Computed values

DFT (LDA) predicts that Ge2PN3 (P2_1, monoclinic) (remark: doubtful: it includes the strain energy of another functional's geometry) has a formation energy per atom of -0.05 eV per atom.

DFT-r2SCAN gives Sr5Bi2OTe (P4/mmm) (at 1.5 GPa) a volume of 32.3 Å3/atom.

HSE06+D3(BJ) gives CH6N3O4Re (P-1, triclinic) (pressure: 2 GPa) an optical absorption threshold at 10 per micron of 5.557 eV, a reflectivity at 589 nm of 9.400 %, an index of refraction at 589 nm of 1.884, an extinction coefficient at 589 nm of 0.000, an index of refraction at 193 nm of 1.682 and an extinction coefficient at 193 nm of 1.047.

DFT (LDA) gives 2H-tantalum disulphide (remark: doubtful: it includes the strain energy of another functional's geometry) a ΔE (vs. Fmm2 phase) of -2.13 meV per atom.

DFT-r2SCAN predicts that Rb2CaF2I2 (I4/mmm) (remark: doubtful) has a c of 18.34 Å.

DFT-HSE06 predicts that MgZnSiO4 (Cm, monoclinic) has an optical absorption threshold at 10 per micron of 5.889 eV, a reflectivity at 589 nm of 7.284 %, an index of refraction at 589 nm of 1.739, an extinction coefficient at 589 nm of 0.000, an index of refraction at 193 nm of 1.966 and an extinction coefficient at 193 nm of 0.221.

HISS predicts that the Nb-Mo compound Nb3Mo13 (Amm2, orthorhombic) (pressure: 20 GPa) has a volume of 14.8 Å3/atom.

vdW-DF3-opt2 predicts that hafnium(IV) selenide (R-3m, rhombohedral) has a volume of 25.5 Å3/atom.

rev-vdW-DF2 gives MoSTe (P6_3mc, hexagonal) a computed minimum direct band gap of 1.357 eV.

r²SCAN0 gives Cs2ZnClI3 (Immm) a computed band gap Eg of 3.68 eV.

WC+SOC gives the Nb-Ta-Mo compound Nb4Ta3Mo2 (P-3m1, trigonal) (pressure: 8 GPa) (remark: doubtful) a DOS within ~0.2 eV of EF of 0.993 states/eV per atom.

r²SCANh predicts that lithium bismuth oxide (Li5BiO5) (C2/m, monoclinic) has a computed band gap Eg of 3.03 eV.